Calculated properties

Formula & Symmetry & Functional & Result \\
\hline
rhombohedral Al$_{3}$Y$_{4}$N$_{7}$ & R3m & DFT-PBEsol & E$_{f}$ -1.40 eV/atom \\
orthorhombic TlRb$_{2}$I$_{3}$ & Immm & hybrid DFT (HSE06) & calculated E$_{gap}$ 4.16 eV \\